SiHCl$_{2}$NH$_{2}$ + NH$_{3}$ → SiHCl(NH$_{2}$)$_{2}$ + HCl (gas-phase protonolysis); ωB97X-D3(BJ); reaction entropy at 298 K and 1 bar: -9.0 J/(mol K); zero-point contribution to the reaction enthalpy: -6.8 kJ/mol
the gas-phase protolysis ScBr3 + (CH3)3CNH2 → Sc((CH3)3CNH)Br2 + HBr; ωB97X-D3(BJ); reaction entropy at 298 K and 1 bar: -24.7 J/(mol K); zero-point contribution to the reaction enthalpy: -15.0 kJ/mol
gas-phase abstraction from Al(CH$_{3}$)$_{3}$ by atomic oxygen to form Al(CH$_{2}$)(CH$_{3}$)$_{2}$ and OH; ωB97X-D3(BJ); reaction entropy at 298 K and 1 bar: 31.1 J/(mol K); zero-point contribution to the reaction enthalpy: -10.3 kJ/mol
OsO$_{4}$ + GeH$_{4}$ → OsO$_{2}$(GeH$_{3}$O)(OH) (addition, gas phase); ωB97X-D3(BJ); reaction entropy at 298 K and 1 bar: -113.6 J/(mol K); zero-point contribution to the reaction enthalpy: 15.5 kJ/mol
gas-phase reaction Hf(MeCp)2(CH3)2 + Si(OH)(NH2)3 → Hf(OSi(NH2)3)(MeCp)(CH3)2 + MeCpH, second reactant: a molecular model of a silanol on nitride; surface modeled: silicon nitride; MeCpH: 1-methylcyclopentadiene; ωB97X-D3(BJ) (remark: the new group bends back onto the metal, which a surface may not allow); reaction entropy at 298 K and 1 bar: 10.1 J/(mol K); zero-point contribution to the reaction enthalpy: -2.1 kJ/mol
gas-phase ligand exchange TiCpCl3 + SiH3N(CH3)2 → Ti(N(CH3)2)CpCl2 + SiH3Cl; ωB97X-D3(BJ); reaction entropy at 298 K and 1 bar: -40.5 J/(mol K); zero-point contribution to the reaction enthalpy: 0.9 kJ/mol
gas-phase ligand exchange Ru(acac)2(CO)2 + Al(CH3)3 → Ru(acac)(CH3)(CO)2 + Al(acac)(CH3)2, acac: acetylacetonate; ωB97X-D3(BJ); reaction entropy at 298 K and 1 bar: 7.8 J/(mol K); zero-point contribution to the reaction enthalpy: 6.0 kJ/mol
the gas-phase protolysis MoO2F2 + HN(CH3)2 → MoO2(N(CH3)2)F + HF; ωB97X-D3(BJ); reaction entropy at 298 K and 1 bar: -20.4 J/(mol K); zero-point contribution to the reaction enthalpy: -8.3 kJ/mol
the gas-phase oxidative addition RhCl(CO) + Cl2 → RhCl3(CO); ωB97X-D3(BJ); reaction entropy at 298 K and 1 bar: -141.1 J/(mol K); zero-point contribution to the reaction enthalpy: 5.8 kJ/mol
Hf(N(CH$_{3}$)$_{2}$)4(g) + CH$_{3}$(g) → Hf(CH$_{3}$NCH$_{2}$)(N(CH$_{3}$)$_{2}$)3(g) + CH$_{4}$(g); ωB97X-D3(BJ); reaction entropy at 298 K and 1 bar: 7.4 J/(mol K); zero-point contribution to the reaction enthalpy: 3.8 kJ/mol
the gas-phase ligand exchange RhF6 + GeH4 → RhHF5 + GeH3F; ωB97X-D3(BJ) (remark: a species has a lower, rearranged form); reaction entropy at 298 K and 1 bar: 56.1 J/(mol K); zero-point contribution to the reaction enthalpy: 0.0 kJ/mol
Mo(NH$_{2}$)Cl$_{3}$ + NH$_{3}$ → Mo(NH$_{2}$)$_{2}$Cl$_{2}$ + HCl (gas-phase protonolysis); ωB97X-D3(BJ); reaction entropy at 298 K and 1 bar: -7.6 J/(mol K); zero-point contribution to the reaction enthalpy: -8.5 kJ/mol